DFT (r2SCAN) predicts that a Ga atom (bonded to 5 O; 3.14 Å from the defect) at interstitial H (charge -1; as H on metal; nearest metals Ga at 1.5 Å, Ga at 2.7 Å, Ga at 2.9 Å, Ga at 3.1 Å and Ga at 3.4 Å) in Ga2O3 with an amorphous structure (remark: such values missed their lab check; a learned potential made the glass; usually not the lowest form at this charge) has a ⁷¹Ga quadrupolar coupling constant C_Q of -6.5 MHz and an asymmetry parameter η of the electric field gradient tensor of 0.77.
LAK on r2SCAN geometries predicts that a Ga atom (bonded to 5 O; to 4 O without the defect; 3.95 Å from the defect) at an O vacancy holding two H (charge 0; as two H on metals; the missing O was bonded to 1 In, 1 Ga and 1 Zn; nearest metals Ga at 1.7 Å, Zn at 1.8 Å, In at 2.7 Å, Zn at 2.8 Å and In at 3.5 Å) in low-density a-InGaZnO4 model with ρ = 5.24 g·cm⁻³ (remark: such values missed their lab check; a learned potential made the glass) has a ⁷¹Ga quadrupolar coupling constant C_Q of -24.3 MHz.
HSE06 on r2SCAN geometries predicts that a Ga atom (bonded to 6 O at 1.95 to 2.05 Å) in a-InGaZnO (In:Ga:Zn = 2:2:1) (undefected host, quenched structure no. 7) (remark: such values missed their lab check; a learned potential made the glass; the sign means little, as η is near 1) has a ⁷¹Ga quadrupolar coupling constant C_Q of -5.2 MHz.
r2SCAN with semicore states predicts that a Ga atom (bonded to 4 O at 1.79 to 1.87 Å) in a-InGaZnO (In:Ga:Zn = 1:1:2) (undefected host, quenched structure no. 6) (remark: such values missed their lab check; a learned potential made the glass) has a ⁷¹Ga quadrupolar coupling constant C_Q of -17.7 MHz.
LAK on r2SCAN geometries gives a Ga atom (bonded to 5 O; 3.01 Å from the defect) at an O vacancy holding one H (charge -1; as H on metal; the missing O was bonded to 1 In and 3 Ga; nearest metals Ga at 1.5 Å, Ga at 2.1 Å, Ga at 2.1 Å, In at 2.3 Å and In at 3.5 Å) in amorphous InGaO_x (In/Ga = 1/5) (remark: such values missed their lab check; a learned potential made the glass; metals trap two of the electrons, and in HSE06 such forms are almost never as stable as charge +1) a ⁷¹Ga quadrupolar coupling constant C_Q of 11.6 MHz.
DFT (r2SCAN) gives a Ga atom (bonded to 4 O; 3.60 Å from the defect) at interstitial H (charge +1; as a hydroxyl; nearest metals Ga at 2.4 Å, In at 2.4 Å, Zn at 2.5 Å, Ga at 2.6 Å and Ga at 2.9 Å) in a-InGaZnO (In:Ga:Zn = 2:3:1) (remark: such values missed their lab check; a learned potential made the glass) a ⁷¹Ga quadrupolar coupling constant C_Q of -10.0 MHz and an asymmetry parameter η of the electric field gradient tensor of 0.39.
DFT (r2SCAN) predicts that a Ga atom (bonded to 5 O at 1.90 to 1.99 Å) in a-InGaZnO (In:Ga:Zn = 2:1:2) (undefected host, quenched structure no. 4) (remark: such values missed their lab check; a learned potential made the glass; the sign means little, as η is near 1) has a ⁷¹Ga quadrupolar coupling constant C_Q of -8.0 MHz and an asymmetry parameter η of the electric field gradient tensor of 0.97.
r2SCAN with semicore states gives a Ga atom (bonded to 4 O at 1.83 to 1.88 Å) in amorphous InGaO_x (In/Ga = 1/1) (undefected host, quenched structure no. 3) (remark: such values missed their lab check; a learned potential made the glass) a ⁷¹Ga quadrupolar coupling constant C_Q of 7.3 MHz.
LAK on r2SCAN geometries gives a Ga atom (bonded to 5 O; 1.99 Å from the defect) at an O vacancy holding one H (charge -1; as H on metal; the missing O was bonded to 1 Ga and 3 Zn; nearest metals Ga at 1.6 Å, Zn at 1.6 Å, Ga at 2.0 Å, Ga at 3.2 Å and Ga at 3.3 Å) in a-InGaZnO (In:Ga:Zn = 1:3:2) (remark: such values missed their lab check; a learned potential made the glass; it may ionize in a larger cell; metals trap two of the electrons, and in HSE06 such forms are almost never as stable as charge +1) a ⁷¹Ga quadrupolar coupling constant C_Q of -15.6 MHz.
HSE06 on r2SCAN geometries gives a Ga atom (bonded to 5 O; to 4 O without the defect; 2.99 Å from the defect) at interstitial H (charge -1; as a hydroxyl; nearest metals Ga at 2.3 Å, Zn at 2.3 Å, In at 2.6 Å, Ga at 2.8 Å and Ga at 3.0 Å) in amorphous In-Ga-Zn oxide (In:Ga:Zn = 1:2:1) (remark: such values missed their lab check; a learned potential made the glass; it may ionize in a larger cell; metals trap two of the electrons, and in HSE06 such forms are almost never as stable as charge +1; the sign means little, as η is near 1) a ⁷¹Ga quadrupolar coupling constant C_Q of -10.9 MHz.
HSE06 on r2SCAN geometries predicts that a Ga atom (bonded to 4 O at 1.81 to 1.89 Å) in amorphous Ga-Zn oxide (Ga:Zn = 5:1) (defect-free, quenched sample 2) (remark: such values missed their lab check; a learned potential made the glass) has a ⁷¹Ga quadrupolar coupling constant C_Q of 31.5 MHz.
r2SCAN with semicore states predicts that a Ga atom (bonded to 4 O at 1.82 to 1.85 Å) in a-InGaZnO (In:Ga:Zn = 2:1:3) (undefected host, quenched structure no. 1) (remark: such values missed their lab check; a learned potential made the glass) has a ⁷¹Ga quadrupolar coupling constant C_Q of 18.2 MHz.
DFT (r2SCAN) predicts that a Ga atom (bonded to 4 O; 2.60 Å from the defect) at an O vacancy (charge +2; the missing O was bonded to 3 In and 1 Ga; nearest metals In at 2.2 Å, In at 2.4 Å, Ga at 2.6 Å, In at 2.8 Å and In at 3.8 Å) in a-InGaZnO (In:Ga:Zn = 4:1:1) (remark: such values missed their lab check; a learned potential made the glass) has a ⁷¹Ga quadrupolar coupling constant C_Q of 25.9 MHz and an asymmetry parameter η of the electric field gradient tensor of 0.46.
LAK on r2SCAN geometries gives a Ga atom (bonded to 6 O; 2.32 Å from the defect) at an O vacancy holding two H (charge +2; as one H on metal and a hydroxyl; the missing O was bonded to 4 In; nearest metals In at 2.0 Å, In at 2.3 Å, In at 2.4 Å, In at 2.7 Å and In at 3.6 Å) in a-InGaZnO (In:Ga:Zn = 2:1:1) (remark: such values missed their lab check; a learned potential made the glass) a ⁷¹Ga quadrupolar coupling constant C_Q of -10.5 MHz.
HSE06 on r2SCAN geometries predicts that a Ga atom (bonded to 4 O; 3.03 Å from the defect) at an O vacancy (charge +2; the missing O was bonded to 2 In and 1 Ga; nearest metals Ga at 2.1 Å, In at 2.4 Å, In at 2.7 Å, Ga at 3.0 Å and Ga at 3.4 Å) in amorphous InGaO_x (In/Ga = 1/2) (remark: such values missed their lab check; a learned potential made the glass) has a ⁷¹Ga quadrupolar coupling constant C_Q of 10.8 MHz.
LAK on r2SCAN geometries gives a Ga atom (bonded to 4 O; 3.15 Å from the defect) at interstitial H (charge +1; as a hydroxyl; nearest metals Ga at 2.4 Å, Ga at 2.4 Å, Ga at 2.9 Å, Ga at 3.1 Å and Ga at 3.7 Å) in amorphous Ga-Zn oxide (Ga:Zn = 1:1) (remark: such values missed their lab check; a learned potential made the glass) a ⁷¹Ga quadrupolar coupling constant C_Q of -13.7 MHz.
HSE06 on r2SCAN geometries gives a Ga atom (bonded to 5 O; 3.86 Å from the defect) at interstitial H (charge -1; as H on metal; nearest metals In at 1.8 Å, Ga at 2.3 Å, Ga at 2.7 Å, Zn at 2.8 Å and Zn at 3.0 Å) in amorphous In-Ga-Zn oxide (In:Ga:Zn = 4:2:3) (remark: such values missed their lab check; a learned potential made the glass; usually not the lowest form at this charge) a ⁷¹Ga quadrupolar coupling constant C_Q of 10.4 MHz.
HSE06 on r2SCAN geometries predicts that a Ga atom (bonded to 4 O; 3.98 Å from the defect) at an O vacancy holding one H (charge -1; as H on metal; the missing O was bonded to 2 Ga and 1 Zn; nearest metals Ga at 1.6 Å, Ga at 1.7 Å, Zn at 2.1 Å, Zn at 2.6 Å and Zn at 3.5 Å) in amorphous GaZnO_x (Ga/Zn = 1/2) (remark: such values missed their lab check; a learned potential made the glass; metals trap two of the electrons, and in HSE06 such forms are almost never as stable as charge +1) has a ⁷¹Ga quadrupolar coupling constant C_Q of -21.0 MHz.